Calculated properties

crystal	symmetry	theory	result
Li<sub>2</sub>PbRuF<sub>8</sub>	C2/m	r²SCAN	distance to the next valence band of its spin 0.57 eV
TiFe<sub>6</sub>Si<sub>5</sub>	Immm	r²SCAN	mean Bader charge (Ti) 1.35 e; mean Bader charge (Fe) -0.53 e; mean Bader charge (Si) 0.36 e